Computed values

MgZr3Nb6 in P4/mmm; r2SCAN; E_f: 0.06 eV per atom
Al8MgSc4 in I4/m; r2SCAN; E_f: -0.33 eV per atom
Sr2GaOsO6 in Cmmm; r2SCAN; E_f: -2.28 eV per atom
Fe2KCsO4 in P2_1; r2SCAN; E_f: -1.79 eV per atom
BeIrCa in Imma; r2SCAN; E_f: -0.33 eV per atom
Ag2BaZrS4 in I-42m; r2SCAN+rVV10; E_f: -1.30 eV per atom
manganese selenite in Pnma; r2SCAN+rVV10; E_f: -1.39 eV per atom [experiment: MnSeO3 (amorphous): formation enthalpy -165.9 kcal/mol (298 K, solution calorimetry)]
PbHgO2 in C2/c; r2SCAN; E_f: -0.83 eV per atom